formula	case	method	remark	average bond length for the stretching mode [Å]
α-cristobalite SiO2(101) surface with 4.9 single silanol groups per nm²	band of the antisymmetric N-C stretch of CH3 bonded to N (mixed with the rock of CH3 bonded to N; the higher in wavenumber of 2 such; 2 modes per cell) at the reacting site after the step O-Mo(NMe2)3* → O-MoH(NMe2)2* + MeN=CH2 (earlier: Mo(NMe2)4 binds at O-H and loses NMe2 as HNMe2), 1.6 nm² cell	GGA-PBEsol	the product may have lower forms	1.452
clean Si(001)-(2×1) surface	band of the antisymmetric Ge-Si stretch of Si bonded to two Cl and two Ge (mixed with the skeletal bend at Si bonded to two Cl and two Ge; one mode per cell) at the reacting site after the step SiCl2(g) → SiCl2* (at neighbouring atoms of two dimers in one row (bare Ge and bare Ge)), 2.4 nm² cell	GGA-PBEsol	the product may have lower forms	2.465